Computed values

formula & space group & system & experiment & functional & result \\
\hline
Sc2AlN3 & C2/m & - & - & PBEsol & lattice parameter a 15.94 angstrom; unit-cell parameter b 3.071 angstrom; lattice parameter c 5.348 angstrom \\
Zr5C2N3 & R-3m & Hf substituting for Zr (next to 6 N), 20% Hf & - & PBEsol & lattice parameter a 3.248 angstrom; lattice parameter c 39.76 angstrom; mean distance between the dopant and its 6 nearest neighbours 2.250 angstrom; change in average atomic volume -0.788 % \\
Fe2Co3 & C2/m & - & - & PBEsol & lattice parameter a 7.827 angstrom; unit-cell parameter b 3.487 angstrom; lattice parameter c 5.532 angstrom; mass density 8.933 g/cm^3; average nearest-neighbor distance ⟨d$_{NN}$⟩ 2.450 angstrom; conventional-cell β 134.7 ° \\
hexagonal close-packed Zn & - & - & a = 2.665, c = 4.947 Å (hcp), density = 7133 kg/m³ (hcp, 298 K) & PBE & lattice parameter a 2.627 angstrom; lattice parameter c 5.089 angstrom; mass density 7.141 g/cm^3; average nearest-neighbor distance ⟨d$_{NN}$⟩ 2.627 angstrom; minimum atomic pair distance r$_{min}$ 2.627 angstrom \\
PtNi$_{2}$ & P$\bar{3}$m1 & point defect Ag$_{\mathrm{Ni}}$, -3% biaxial strain in the (0001) plane (cubic {111}), 12.5% Ag substitution & - & PBEsol & lattice parameter a 2.550 angstrom; lattice parameter c 6.455 angstrom; mean distance between the dopant and its 12 nearest neighbours 2.599 angstrom; change in average atomic volume 2.609 % \\
Na$_{5}$LiC$_{6}$ & Imm2 & - & - & r2SCAN & lattice parameter a 5.321 angstrom; unit-cell parameter b 12.15 angstrom; lattice parameter c 6.192 angstrom; mass density 1.608 g/cm^3; average nearest-neighbor distance ⟨d$_{NN}$⟩ 1.896 angstrom; minimum atomic pair distance r$_{min}$ 1.252 angstrom \\
Bi$_{2}$Sb$_{2}$STe$_{5}$ & Cm & point defect Sn$_{\mathrm{Sb}}$ (site 1 of 2), on 1 of 6 sublattice sites & - & r²SCAN+D3(BJ) & lattice parameter a 7.392 angstrom; unit-cell parameter b 4.264 angstrom; lattice parameter c 20.50 angstrom; mean distance between the dopant and its 6 nearest neighbours 3.084 angstrom; change in average atomic volume -0.325 % \\
MgHgZn$_{2}$O$_{4}$ & P3m1 & - & - & PBE & lattice parameter a 3.346 angstrom; lattice parameter c 11.25 angstrom; mass density 6.391 g/cm^3; average nearest-neighbor distance ⟨d$_{NN}$⟩ 2.021 angstrom; minimum atomic pair distance r$_{min}$ 1.963 angstrom \\
LaFe4Sb12 & Im-3 & Si substituting for Sb, 8.33% Si & - & PBE & lattice parameter a 9.122 angstrom; mean distance between the dopant and its 2 nearest neighbours 2.335 angstrom; change in average atomic volume -2.199 % \\
C15 CaPd2 & Fd-3m & Hf substituting for Ca, 12.5% Hf & - & PBEsol & lattice parameter a 7.578 angstrom; mean distance between the dopant and its 16 nearest neighbours 3.129 angstrom; change in average atomic volume -1.179 % \\
L11 PtPd & R-3m & Cu substituting for Pt, 1 in 16 & - & PBE & lattice parameter a 2.782 angstrom; lattice parameter c 13.70 angstrom; mean distance between the dopant and its 12 nearest neighbours 2.756 angstrom; change in average atomic volume -0.601 % \\
NbN & P$\bar{3}$m1 & point defect Cl$_{\mathrm{N}}$, on 1 of 18 sublattice sites & - & r2SCAN & lattice parameter a 2.947 angstrom; lattice parameter c 5.906 angstrom; mean distance between the dopant and its 6 nearest neighbours 2.427 angstrom; change in average atomic volume 2.504 % \\